Formula, Space group, Case, Functional, Remark, Result
Zn3SSeTe, Imm2, "+3% uniaxial strain along [010], other dimensions held", vdW-DF, -, directional harmonic mean hole mass ⟨1/mh*⟩⁻¹ 0.270 mₑ
CsAuZnSe2, Cmme, -, GGA-PBEsol, -, directional harmonic mean hole mass ⟨1/mh*⟩⁻¹ 0.614 mₑ; polycrystalline shear modulus in the Voigt-Reuss-Hill approximation 9.69 GPa; polycrystalline Young's modulus (Hill) 25.48 GPa; isotropic Poisson ratio (VRH) 0.315; polycrystalline longitudinal sound velocity 2.336 km/s
C4H4O2, P2_1, -, rVV10, doubtful, directional harmonic mean hole mass ⟨1/mh*⟩⁻¹ 3.204 mₑ
Na2AlH5, P4/mmm, +3.6% biaxial strain in the (110) plane, LDA, -, directional harmonic mean hole mass ⟨1/mh*⟩⁻¹ 0.831 mₑ; median optical transition energy E_med 6.459 eV; energy difference ΔE with respect to the unstrained lattice 4.318 meV per atom; average in-plane stress (tensile positive) 1.873 GPa